SrCrO4 [I41/a] / r2SCAN+rVV10 / direction-averaged hole mass mh (harmonic mean) 2.894 m_0
Sc2S3 [P-3m1, no. 164], two-dimensional (2D) nanosheet, 1-layer-thick film / rev-vdW-DF2 / direction-averaged hole mass mh (harmonic mean) 0.350 m_0
Cs2Pb2IBr5 [Cm] / rSCAN (remark: doubtful) / direction-averaged hole mass mh (harmonic mean) 0.754 m_0
Zn3SSeTe [Imm2] / DFT-r2SCAN / direction-averaged hole mass mh (harmonic mean) 0.293 m_0
cubic CdSe [F-43m, no. 216] / DFT-PBEsol / direction-averaged hole mass mh (harmonic mean) 0.132 m_0 [experiment: CdSe (P63mc): hole mass = 0.6 m_e (density-of-states)]
HfSn2F8 [C2/m, no. 12], two-dimensional (2D) nanosheet, 2 monolayers / WC (remark: doubtful) / direction-averaged hole mass mh (harmonic mean) 1.984 m_0
Sr2P2O7 [C2/m, no. 12] / r2SCAN+D3(BJ)-ATM (remark: doubtful) / direction-averaged hole mass mh (harmonic mean) 2.726 m_0
Al3GaP2As2 [Amm2, no. 38] / AM05 / direction-averaged hole mass mh (harmonic mean) 0.260 m_0
Bi2SSeI2 [Pm, no. 6], two-dimensional (2D) nanosheet, 2 monolayers / r2SCAN+rVV10 / direction-averaged hole mass mh (harmonic mean) 1.066 m_0
Rb2TeO2F4 [C2/m] / DFT-r2SCAN (remark: doubtful) / direction-averaged hole mass mh (harmonic mean) 4.615 m_0
RbKCs2As6 [Fmm2, no. 42] / DFT-r2SCAN / direction-averaged hole mass mh (harmonic mean) 0.555 m_0
InCuMg2S4 [I-42m, no. 121] / DFT-PBEsol / direction-averaged hole mass mh (harmonic mean) 0.582 m_0 / Voigt–Reuss–Hill shear modulus 21.24 GPa / E_VRH 57.54 GPa / second-order elastic constant C11 81.54 GPa / second-order elastic constant C12 59.27 GPa
Sr2Ba2SO3 [I4/mmm, no. 139] / DFT-r2SCAN (remark: doubtful) / direction-averaged hole mass mh (harmonic mean) 1.026 m_0
ordered AlP0.4Sb0.6 [Imm2, no. 44] / r2SCAN+SOC / direction-averaged hole mass mh (harmonic mean) 0.310 m_0
Ag3ICl2Br6 [C2/m, no. 12] / r2SCAN+D3(BJ) / direction-averaged hole mass mh (harmonic mean) 1.104 m_0
HgCd3Se3S [Amm2, no. 38] / DFT-r2SCAN / direction-averaged hole mass mh (harmonic mean) 0.165 m_0 / Voigt–Reuss–Hill shear modulus 15.17 GPa / E_VRH 41.56 GPa / mixing energy relative to Cd3HgS4 and Cd3HgSe4 in the Amm2 structure 9.407 meV per atom / Poisson's ratio (Hill) 0.370 / speed of sound (longitudinal, polycrystalline) 3.520 km s⁻¹